MACE-MPA-0 (machine-learned potential) gives Mg2Cd3S4Te in R3m an elastic stiffness c44 of 12.29 GPa, a Poisson's ratio from the Hill-averaged bulk and shear moduli of 0.355, a polycrystalline longitudinal sound velocity of 4.108 km/s, a shear sound speed (polycrystalline) of 1.947 km/s and a θD from the mean sound velocity of 216.6 K. DFT (PBEsol) predicts that HfTaMo2 in Fm-3m has an elastic stiffness c44 of 46.93 GPa, an unscreened plasma energy averaged over polarisation directions of 8.255 eV, a (ρλ)_avg over directions of 4.944 10⁻¹⁶ Ω m², a Poisson's ratio from the Hill-averaged bulk and shear moduli of 0.375, a polycrystalline longitudinal sound velocity of 4.569 km/s and a shear sound speed (polycrystalline) of 2.041 km/s. DFT (PBEsol) predicts that Mg3Hg5S5Te3 in P3m1 has an elastic stiffness c44 of 10.45 GPa, a Poisson's ratio from the Hill-averaged bulk and shear moduli of 0.373, a polycrystalline longitudinal sound velocity of 3.317 km/s, a shear sound speed (polycrystalline) of 1.492 km/s and a θD from the mean sound velocity of 165.7 K. PET-MAD-S 1.6 (machine-learned potential) predicts that AuRhO2 in P63/mmc has an elastic stiffness c44 of 37.69 GPa, a Poisson's ratio from the Hill-averaged bulk and shear moduli of 0.360, a polycrystalline longitudinal sound velocity of 4.923 km/s, a shear sound speed (polycrystalline) of 2.305 km/s and a θD from the mean sound velocity of 330.9 K. MACE-MPA-0 (machine-learned potential) predicts that VTiTaO6 in P42nm has an elastic stiffness c44 of 79.86 GPa, a Poisson's ratio from the Hill-averaged bulk and shear moduli of 0.306, a polycrystalline longitudinal sound velocity of 7.178 km/s, a shear sound speed (polycrystalline) of 3.795 km/s and a θD from the mean sound velocity of 563.3 K. PET-OMat-S (machine-learned potential) predicts that Ir2CuNi in I-4m2 has an elastic stiffness c44 of 130.1 GPa, a Poisson's ratio from the Hill-averaged bulk and shear moduli of 0.322, a polycrystalline longitudinal sound velocity of 4.783 km/s, a shear sound speed (polycrystalline) of 2.453 km/s and a θD from the mean sound velocity of 348.1 K. PET-OMat-S (machine-learned potential) predicts that CaRhPtO6 in P312 has an elastic stiffness c44 of 41.40 GPa, a Poisson's ratio from the Hill-averaged bulk and shear moduli of 0.311, a polycrystalline longitudinal sound velocity of 4.875 km/s, a shear sound speed (polycrystalline) of 2.552 km/s and a θD from the mean sound velocity of 359.6 K. PET-OMAD-S+D3(BJ) (machine-learned potential) predicts that KGaGeSe4 in I-4 has an elastic stiffness c44 of 7.12 GPa, a maximum phonon frequency at Γ (simulation cell) of 280.4 1/cm, a Poisson's ratio from the Hill-averaged bulk and shear moduli of 0.289, a polycrystalline longitudinal sound velocity of 2.779 km/s, a shear sound speed (polycrystalline) of 1.513 km/s and a θD from the mean sound velocity of 167.6 K.